Computed values

monoclinic MgCd2Cl6 (C2/m, no. 12) was studied in GW (G₀W₀@PBE), where its calculated E_gap equals 5.83 eV. V3Cr3Ge2 (R32) was studied in HSE06, where its calculated E_gap equals 0.00 eV.